DFT results

| Crystal | Space group | Theory | Result |
|---|---|---|---|
| TaV3Ga2C2 | No. 156 | r2SCAN | mean atoms-in-molecules (AIM) basin volume for Ta 13.4 Å^3; mean atoms-in-molecules (AIM) basin volume for V 9.5 Å^3; mean atoms-in-molecules (AIM) basin volume for Ga 18.1 Å^3; mean atoms-in-molecules (AIM) basin volume for C 10.7 Å^3 |
| Ho4Ni2InGe4 | No. 12 | r2SCAN | Im ε_inter at ħω = 3 eV 15; Im ε_inter at ħω = 5 eV 9.3 |
| C12H13Br2N3Pd | No. 2 | HSE06 | theoretical min. direct gap 3.75 eV; theoretical Eg^SOC 3.70 eV |
| K3NaTc2O8 | No. 12 | r2SCAN | electron m* (∥ b) 2.8 m_e; electron m* (∥ a) 15 m_e |